Formula  Symmetry  System  Theory  Remark  Result
tetragonal SnGe₄  I4₁/a  (100) face, 9.2 Å film with H-terminated surfaces  HSE06  doubtful: it includes the strain energy of another functional's geometry  surface energy relative to the bulk and H2 molecules 0.393 J/m²
Cd3STe2  P3m1  (11-20) surface, 8.9 Å film  HISS  -  electron affinity 3.72 eV
cubic magnesium iron hexahydride  Fm3̄m  neutral Vac_H defect, 36-atom supercell, elemental reference states  LDA  doubtful: it includes the strain energy of another functional's geometry  formation energy 1.83 eV
rhombohedral CdAt₂  R3̄m  sheet, 4 ML  HSE06+D3  -  electron affinity 4.01 eV
tetragonal InSbTe₂  P4/mmm  neutral Vac_Sb defect, 32-atom supercell, elemental reference states  PET-OMat-S (machine-learned potential)  -  formation energy -0.63 eV
β-Y2Si2O7  C2/m  Sc substituting for Y, 25% Sc  r²SCAN+D3(BJ)-ATM  -  calculated widest gap near the Fermi level 5.314 eV; calculated gap between filled and empty levels 5.314 eV
monoclinic Lu₂Zr₂O₇  C2/m  (110) face, 16.3 Å thick  HSE06  -  surface energy 1.22 J/m2
LaRhNiP2  P4/nmm  (100) surface, 6.1 Å film  HISS  -  calculated band gap 0.00 eV
tetragonal V₄MoPt₅  P4/mmm  (101) face, 10.6 Å thick  PBEsol  -  density of states within about 0.2 eV of the Fermi level 1.107 states/eV per atom; spin polarisation near the Fermi level 4.00 %; largest spin moment on one atom 0.885 μB
monoclinic Hf₁₅Te₁₀Br₂  Cm  near configuration  PBEsol  -  density of states within about 0.4 eV of the Fermi level 0.505 states/eV per atom
orthorhombic Ti₃AlC  Cmcm  Si_C defect, 1 out of 6  r2SCAN  -  lattice constant a 3.181 Å; lattice constant b 10.76 Å; lattice constant c 8.674 Å; mean distance from the doped site to its 6 nearest neighbours 2.366 Å; change in volume per atom 3.433 %
orthorhombic HfTa₃Si₂  Fmm2  neutral Vac_Ta defect (next to 3 Hf, 4 Si and 8 Ta), supercell size: 36 atoms  HSE06  -  density of states within about 0.4 eV of the Fermi level 0.418 states/eV per atom
monoclinic CsCdInP₂  C2/m  -  r²SCAN+SOC  -  formation energy -0.41 eV/atom
cubic barium tin oxide  Pm3̄m  Sc_Ba defect, 25% Sc doping  r2SCAN  doubtful: the result may have an error that comes from the set-up or the analysis  mean distance from the doped site to its 12 nearest neighbours 2.681 Å
rhombohedral KIrS₂  R3m  -  SevenNet-l3i5 (machine-learned potential)  -  bulk modulus 64 GPa
Rb₂NaRhBr₆  -  (10-10) film, ~13 Å thick, indexed on the ordered crystal's axes, outermost Rb replaced by Cs  HSE06  -  calculated smallest direct gap 3.204 eV